Calculated properties

PET-OMAD-S (machine-learned potential) gives ordered Cd0.5Hg0.5Se0.25Te0.75 (R3m, rhombohedral) a G_H of 11.90 GPa, a Hill-averaged Young's modulus of 32.64 GPa, a single-crystal elastic constant C11 of 62.31 GPa, a single-crystal elastic constant C12 of 33.86 GPa, a single-crystal elastic constant C13 of 30.68 GPa and a single-crystal elastic constant C33 of 66.07 GPa.
PET-MAD-S 1.6 (machine-learned potential) predicts that LaRuRhAs2 (I-4m2) has a G_H of 36.71 GPa, a Hill-averaged Young's modulus of 96.95 GPa, a single-crystal elastic constant C11 of 204.7 GPa, a single-crystal elastic constant C12 of 83.26 GPa, a single-crystal elastic constant C13 of 63.07 GPa and a single-crystal elastic constant C33 of 82.44 GPa.
PET-MAD-S 1.6 (machine-learned potential) gives BaAuIn3 (I4mm) a G_H of 22.22 GPa, a Hill-averaged Young's modulus of 58.41 GPa, a single-crystal elastic constant C11 of 80.74 GPa, a single-crystal elastic constant C12 of 24.37 GPa, a single-crystal elastic constant C13 of 48.48 GPa and a single-crystal elastic constant C33 of 72.61 GPa.
DFT (PBEsol) gives Ag2HgSiOTe3 (Cm, monoclinic) a G_H of 9.89 GPa, a Hill-averaged Young's modulus of 26.94 GPa, a Poisson's ratio (Voigt–Reuss–Hill average) of 0.363, a v_L (polycrystal) of 2.680 km s⁻¹ and an aggregate shear-wave velocity V_S of 1.244 km s⁻¹.
r2SCAN meta-GGA gives Na2YAgI6 (R3, rhombohedral) a G_H of 5.06 GPa, a Hill-averaged Young's modulus of 13.36 GPa, a single-crystal elastic constant C11 of 23.66 GPa, a single-crystal elastic constant C12 of 11.76 GPa, a single-crystal elastic constant C13 of 8.17 GPa and a single-crystal elastic constant C33 of 14.16 GPa.
PET-OMat-S (machine-learned potential) predicts that Mg2Cd4SeTe5 (P3m1, trigonal) has a G_H of 12.81 GPa, a Hill-averaged Young's modulus of 34.32 GPa, a single-crystal elastic constant C11 of 56.12 GPa, a single-crystal elastic constant C12 of 26.89 GPa, a single-crystal elastic constant C13 of 23.59 GPa and a single-crystal elastic constant C33 of 60.90 GPa.
DFT (PBEsol) predicts that KMg4Bi3 (R-3m, rhombohedral) has a G_H of 15.55 GPa, a Hill-averaged Young's modulus of 38.81 GPa, a single-crystal elastic constant C11 of 54.77 GPa, a single-crystal elastic constant C12 of 23.21 GPa, a single-crystal elastic constant C13 of 11.94 GPa and a single-crystal elastic constant C33 of 36.23 GPa.
PET-OMat-S (machine-learned potential) gives Pt2AgCu5 (P4/mmm, tetragonal) a G_H of 49.61 GPa, a Hill-averaged Young's modulus of 134.7 GPa, a single-crystal elastic constant C11 of 204.3 GPa, a single-crystal elastic constant C12 of 125.9 GPa, a single-crystal elastic constant C13 of 144.2 GPa and a single-crystal elastic constant C33 of 178.7 GPa.
DFT (PBEsol) gives InBAl3Sb5 (Imm2, orthorhombic) a G_H of 27.96 GPa, a Hill-averaged Young's modulus of 72.01 GPa, a Poisson's ratio (Voigt–Reuss–Hill average) of 0.288, a Vickers hardness H_V from an empirical formula of 4.222 GPa, a v_L (polycrystal) of 4.383 km s⁻¹ and an aggregate shear-wave velocity V_S of 2.393 km s⁻¹.
MACE-MPA-0 (machine-learned potential) gives Ca4NPSe (Cmcm, orthorhombic) a G_H of 35.77 GPa, a Hill-averaged Young's modulus of 87.47 GPa, a max. Γ phonon freq. (computed cell) of 469.5 cm-1, a Poisson's ratio (Voigt–Reuss–Hill average) of 0.223, a v_L (polycrystal) of 5.836 km s⁻¹ and an aggregate shear-wave velocity V_S of 3.486 km s⁻¹.
SevenNet-l3i5 (machine-learned potential) gives MgBePb2As4 (I-4, tetragonal) a G_H of 12.01 GPa, a Hill-averaged Young's modulus of 33.38 GPa, a single-crystal elastic constant C11 of 60.09 GPa, a single-crystal elastic constant C12 of 42.05 GPa, a single-crystal elastic constant C13 of 45.26 GPa and a single-crystal elastic constant C33 of 72.51 GPa.
DFT (PBEsol) predicts that Fr2Na3I2Br3 (C2/m, monoclinic) has a G_H of 6.54 GPa, a Hill-averaged Young's modulus of 17.00 GPa, a Poisson's ratio (Voigt–Reuss–Hill average) of 0.299, a v_L (polycrystal) of 2.281 km s⁻¹ and an aggregate shear-wave velocity V_S of 1.220 km s⁻¹.
MACE-MPA-0 (machine-learned potential) gives Sn3GeSi10 (R3m, rhombohedral) a G_H of 32.86 GPa, a Hill-averaged Young's modulus of 85.92 GPa, a single-crystal elastic constant C11 of 117.2 GPa, a single-crystal elastic constant C12 of 47.75 GPa, a single-crystal elastic constant C13 of 49.20 GPa and a single-crystal elastic constant C33 of 145.5 GPa.
GFN1-xTB (tight binding) gives GaAl4BAs6 (Cm, monoclinic) a G_H of 31.27 GPa, a Hill-averaged Young's modulus of 82.09 GPa, a Poisson's ratio (Voigt–Reuss–Hill average) of 0.313, a Vickers hardness H_V from an empirical formula of 4.721 GPa, a v_L (polycrystal) of 5.153 km s⁻¹ and an aggregate shear-wave velocity V_S of 2.690 km s⁻¹.
MACE-MPA-0 (machine-learned potential) predicts that AlRuAs (P4/nmm, tetragonal) has a G_H of 61.50 GPa, a Hill-averaged Young's modulus of 156.0 GPa, a single-crystal elastic constant C11 of 205.8 GPa, a single-crystal elastic constant C12 of 64.58 GPa, a single-crystal elastic constant C13 of 61.17 GPa and a single-crystal elastic constant C33 of 226.6 GPa.
MACE-MPA-0 (machine-learned potential) gives Sc2NiZn (P4/mmm) a G_H of 44.55 GPa, a Hill-averaged Young's modulus of 112.9 GPa, a single-crystal elastic constant C11 of 131.4 GPa, a single-crystal elastic constant C12 of 55.30 GPa, a single-crystal elastic constant C13 of 55.40 GPa and a single-crystal elastic constant C33 of 132.8 GPa.
MACE-MPA-0 (machine-learned potential) predicts that TaAsO5 (P4/nmm, tetragonal) has a G_H of 57.08 GPa, a Hill-averaged Young's modulus of 146.0 GPa, a single-crystal elastic constant C11 of 248.8 GPa, a single-crystal elastic constant C12 of 63.36 GPa, a single-crystal elastic constant C13 of 68.87 GPa and a single-crystal elastic constant C33 of 132.8 GPa.
PET-OMat-S (machine-learned potential) predicts that La2ScAg3 (P4/mmm) has a G_H of 14.56 GPa, a Hill-averaged Young's modulus of 40.16 GPa, a single-crystal elastic constant C11 of 59.99 GPa, a single-crystal elastic constant C12 of 49.99 GPa, a single-crystal elastic constant C13 of 50.78 GPa and a single-crystal elastic constant C33 of 80.57 GPa.
SevenNet-0 (machine-learned potential) gives CaSnSeO6 (P312, trigonal) a G_H of 44.60 GPa, a Hill-averaged Young's modulus of 116.0 GPa, a single-crystal elastic constant C11 of 217.9 GPa, a single-crystal elastic constant C12 of 110.2 GPa, a single-crystal elastic constant C13 of 48.47 GPa and a single-crystal elastic constant C33 of 106.7 GPa.
DFT (PBEsol) gives La3YO8 (Cm, monoclinic) a G_H of 53.81 GPa, a Hill-averaged Young's modulus of 142.4 GPa, a Poisson's ratio (Voigt–Reuss–Hill average) of 0.323, a v_L (polycrystal) of 5.830 km s⁻¹ and an aggregate shear-wave velocity V_S of 2.980 km s⁻¹.
PET-MAD-S 1.6 (machine-learned potential) gives Zn6Te5O (P31m) a G_H of 26.24 GPa, a Hill-averaged Young's modulus of 68.16 GPa, a max. Γ phonon freq. (computed cell) of 418.8 cm-1, an E_mix (ref. ZnO and ZnTe, both P63mc) of 96.45 meV atom⁻¹, a Poisson's ratio (Voigt–Reuss–Hill average) of 0.299 and a v_L (polycrystal) of 3.962 km s⁻¹.
rVV10 gives ordered Zr0.25Ti0.75Te2 (R-3m, rhombohedral) a G_H of 11.76 GPa, a Hill-averaged Young's modulus of 31.11 GPa, a single-crystal elastic constant C11 of 66.83 GPa, a single-crystal elastic constant C12 of 18.71 GPa, a single-crystal elastic constant C13 of 16.00 GPa and a single-crystal elastic constant C33 of 38.00 GPa.
PET-OMAD-S (machine-learned potential) predicts that Na2ZnHfSeS3 (Cm) has a G_H of 7.30 GPa, a Hill-averaged Young's modulus of 20.58 GPa, a Poisson's ratio (Voigt–Reuss–Hill average) of 0.409, a v_L (polycrystal) of 3.532 km s⁻¹, an aggregate shear-wave velocity V_S of 1.389 km s⁻¹ and a Debye temperature derived from elastic moduli of 159.2 K.
SevenNet-0 (machine-learned potential) gives Ba2CrTaSO5 (I4mm) (remark: not the ground state) a G_H of 56.19 GPa, a Hill-averaged Young's modulus of 141.3 GPa, a single-crystal elastic constant C11 of 266.6 GPa, a single-crystal elastic constant C12 of 34.38 GPa, a single-crystal elastic constant C13 of 60.72 GPa and a single-crystal elastic constant C33 of 101.3 GPa.
DFT (PBEsol) gives Rb2LiBi (Cmcm, orthorhombic) a G_H of 6.61 GPa, a Hill-averaged Young's modulus of 16.91 GPa, a Poisson's ratio (Voigt–Reuss–Hill average) of 0.279, a v_L (polycrystal) of 2.320 km s⁻¹ and an aggregate shear-wave velocity V_S of 1.285 km s⁻¹.
PET-OMat-S (machine-learned potential) gives BaCuGe2 (R-3m) a G_H of 25.78 GPa, a Hill-averaged Young's modulus of 65.50 GPa, a single-crystal elastic constant C11 of 84.07 GPa, a single-crystal elastic constant C12 of 35.32 GPa, a single-crystal elastic constant C13 of 27.13 GPa and a single-crystal elastic constant C33 of 80.86 GPa.
MACE-MPA-0 (machine-learned potential) gives LaInS2 (R-3m) a G_H of 16.71 GPa, a Hill-averaged Young's modulus of 42.98 GPa, a single-crystal elastic constant C11 of 69.72 GPa, a single-crystal elastic constant C12 of 21.23 GPa, a single-crystal elastic constant C13 of 19.55 GPa and a single-crystal elastic constant C33 of 47.24 GPa.
BEEF-vdW predicts that LiYPdPb (F-43m, cubic) has a G_H of 30.22 GPa, a Hill-averaged Young's modulus of 78.97 GPa, a single-crystal elastic constant C11 of 94.76 GPa, a single-crystal elastic constant C12 of 54.75 GPa, a single-crystal elastic constant C44 of 39.85 GPa and a Poisson's ratio (Voigt–Reuss–Hill average) of 0.307.
PET-OMat-S (machine-learned potential) gives Zr8In (I4/mmm, tetragonal) a G_H of 29.41 GPa, a Hill-averaged Young's modulus of 79.07 GPa, a single-crystal elastic constant C11 of 128.4 GPa, a single-crystal elastic constant C12 of 57.11 GPa, a single-crystal elastic constant C13 of 73.68 GPa and a single-crystal elastic constant C33 of 97.31 GPa.
DFT (PBEsol) gives Sn4PbTe5 (I4, tetragonal) a G_H of 29.27 GPa, a Hill-averaged Young's modulus of 72.50 GPa, a single-crystal elastic constant C11 of 116.0 GPa, a single-crystal elastic constant C12 of 20.55 GPa, a single-crystal elastic constant C13 of 2.43 GPa and a single-crystal elastic constant C33 of 132.8 GPa.
MACE-MPA-0 (machine-learned potential) gives Cs2PdH6 (Fm-3m) a G_H of 9.26 GPa, a Hill-averaged Young's modulus of 24.15 GPa, a single-crystal elastic constant C11 of 32.39 GPa, a single-crystal elastic constant C12 of 14.70 GPa, a single-crystal elastic constant C44 of 9.54 GPa and a Poisson's ratio (Voigt–Reuss–Hill average) of 0.305.
PET-OMAD-S+D3(BJ) (machine-learned potential) gives Ca2CuO2Cl (R-3m, rhombohedral) a G_H of 31.04 GPa, a Hill-averaged Young's modulus of 81.10 GPa, a single-crystal elastic constant C11 of 113.5 GPa, a single-crystal elastic constant C12 of 49.04 GPa, a single-crystal elastic constant C13 of 46.08 GPa and a single-crystal elastic constant C33 of 118.4 GPa.